Computed values

rhombohedral NbKO3, Zr on the K site, 1 in every 7 substituted
functional: hybrid DFT (HSE06)
calculated maximum bandgap in the neighbourhood of the Fermi energy: 3.401 eV
calculated HOMO-LUMO gap: 0.000 eV